Calculated properties

Crystal, Case, Method, Remark, Result
(001)-oriented monoclinic HfO2 on amorphous SiO2, Hf atom (bonded to 8 O at 2.05 to 2.60 Å; 3.3 Å from the defect's centre; 1.4 Å into the monoclinic HfO2 from the interface) at an O vacancy with added N (charge +2; spin moment 1 μB; 0.3 Å into the amorphous SiO2 from the interface) in a stack, PBEsol ΔSCF on HSE06 geometries, atoms' shifts narrowly missed their lab check; one small model of the interface; includes a wider rearrangement of the stack; atoms move off their sites; the frozen core made Hf's shifts 21% too large in test molecules, "Hf 4f core-level shift in the initial-state approximation, referenced to the average over interior sites of defect-free m-HfO2 0.96 eV; Hf 4f ΔBE, final-state part (ref. mean line inside defect-free m-HfO2) -0.01 eV"
unmodified tantalum (110), "ordered monolayer of the sulfonic acid C18H38O3S (R-SO3H → RSO3* + ½ H2, R = octadecyl), 5.21 molecules/nm², 2 per cell", rev-vdW-DF2, this kind of calculation missed its lab check; such tilts were far too large, "average cant angle of the tails, measured from the surface normal 25 degrees"